First-principles data

Formula	Case	Method	Mean O-Al bond length between it and the substrate before the kick [angstrom]	Initial Bader charge of the O recoil atom [e]	pre-recoil average Bader net charge of the aluminum atoms bonded to it [e]
initially clean Al(100) surface with O at a coverage of 6.3 × 10¹⁴ cm⁻²	recoil ejection of O from the surface, kick along the outward normal to the O atom, which has 3 O-Al bonds to the surface and is outermost, 1.27 nm² cell at 0 K	DFT-r2SCAN	1.87	-1.72	1.79